Simulation summary

Compound  Symmetry  Method  Lowest optical phonon frequency at Γ (imaginary shown as negative) [cm⁻¹]
Ag$_3$Cu$_3$Sn$_2$  Pmm2, no. 25  PET-OMAD-S (machine-learned potential)  30.32
LiAg$_3$I$_4$  C2/m, no. 12  MACE-MPA-0 (machine-learned potential)  16.90